Compound & System & Theory & Remark & Result \\
\hline
Si(100)-(2×1):F with one F per dimer atom & etch step (*Si)2(*SiF)SiF + HF(g) → (*Si)2SiF2 + *SiHF (HF breaking the Si-Si dimer bond; biaxially strained by -2%), in-plane cell area of 1.14 nm² & r²SCAN+rVV10 & - & ΔE_ZPE, adsorbed reactant to TS -0.07 eV; ZPE correction to E_TS (referenced to the separated reactants) -0.01 eV; zero-point contribution to the adsorption energy of the reactant 0.06 eV; ZPE correction to the reaction energy (separated reactants → product) 0.05 eV \\
HF adsorbed on Ge(100)-(2×1), with one SH and one H on each dimer, and every SH on the same side of the row & coverage 0.78 per nm², intact & rev-vdW-DF2//r²SCAN+rVV10 & not checked against measurements & electronic adsorption energy ΔE_ads, exothermic negative -0.48 eV \\